Computed values

SrGaAlSe4 (P4/nbm)
functional: r2SCAN+rVV10 shifted to the HSE06 gap
ordinary index no at 589 nm (E ⊥ c): 2.43
c-axis refractive index at 589 nm: 2.62

Ba2GaSe4 (P21/m)
functional: r2SCAN+rVV10
Ba 5d projected DOS at the Fermi level (states/eV per Ba atom): 0.010
Ga 4s projected DOS at the Fermi level (states/eV per Ga atom): 0.005
Ga 4p projected DOS at the Fermi level (states/eV per Ga atom): 0.013
Se 4p projected DOS at the Fermi level (states/eV per Se atom): 0.11

Rb4Np3ZrS8 (R-3m)
functional: r2SCAN+rVV10
density of states at the Fermi energy including spin-orbit interaction: 0.22 per eV per atom

SrBi2O(BO3)2 (P63/m)
functional: r2SCAN+rVV10
shear modulus: 39.9 GPa
elastic modulus: 103 GPa
ν: 0.29
mass density: 6.92 g cm⁻³
B: 82.1 GPa
universal anisotropy index A^U: 0.06

Ba2LaGaTe5 (P-1)
functional: hybrid DFT (HSE06)
calculated minimum direct band gap: 2.08 eV
calculated Eg^SOC: 1.43 eV
calculated minimum vertical band gap in the presence of SOC: 1.93 eV

SrCaCuGe2Si (Fmmm)
functional: DFT (r2SCAN)
NN Cu–Si separation: 2.33 Å
NN Cu–Ge separation: 2.36 Å
NN Ca–Si separation: 3.26 Å
NN Sr–Cu separation: 3.26 Å

BaZn2Al2 (I4/mmm)
functional: DFT (r2SCAN)
C11: 114 GPa
C12: 8.5 GPa
C13: 39.3 GPa
C33: 80.1 GPa
C44: 52.6 GPa
C66: 29.0 GPa

V2Fe3Al (Cmmm)
functional: DFT (r2SCAN)
V 3d projected DOS at the Fermi level (states/eV per V atom): 0.66
Fe 3d projected DOS at the Fermi level (states/eV per Fe atom): 0.63
Al 3p projected DOS at the Fermi level (states/eV per Al atom): 0.19

YSc2Pt9 (P4/mmm)
functional: DFT (r2SCAN)
density of states at the Fermi energy including spin-orbit interaction: 0.74 per eV per atom
cohesive energy with SOC: 5.92 eV per atom

CaAu8Ga2 (C2/m)
functional: DFT (r2SCAN)
interband part of Im ε(ω) at a photon energy of 0.5 eV: 101
interband part of Im ε(ω) at a photon energy of 0.75 eV: 71
interband part of Im ε(ω) at a photon energy of 1 eV: 47
interband part of Im ε(ω) at a photon energy of 1.25 eV: 36
interband part of Im ε(ω) at a photon energy of 1.5 eV: 30
interband part of Im ε(ω) at a photon energy of 2 eV: 20

Y2NiRh (Fm-3m)
functional: DFT (r2SCAN)
volume per atom: 19.6 A^3/atom

C8H9NO6 (P-1)
functional: r2SCAN+rVV10
electron m* at 7° relative to the a axis: 1.3 m₀
effective electron mass at 18° to the b* axis: 8.0 m₀
effective electron mass at 5° to the ab-plane normal: 37 m₀